Calculated properties

[HSE06 (relaxed in HSE06)] an interstitial N2 molecule in amorphous In-Ga-Zn oxide (In:Ga:Zn = 3:2:1), at a site beside a void where it rests at charge 0 as an N2 molecule, with N bonded to no metal, and N bonded to no metal, Fermi level at the conduction band minimum, against N2 gas (remark: a learned potential made the glass; not checked against measurements; without dispersion; one site in one model; includes a lasting rearrangement of the glass): formation energy (charge 0) = 1.61 eV
[rev-vdW-DF2] SiHI₂* on iPr-amd-precovered Si-terminated CoSi₂(111) (1.3 iPr-amd per nm²), 1.49 nm² cell, iPr-amd: N,N'-diisopropylacetamidinate (remark: this method missed its lab check on clean surfaces): formation energy (against HI(g), SiH4(g) and H2(g)) = -2.44 eV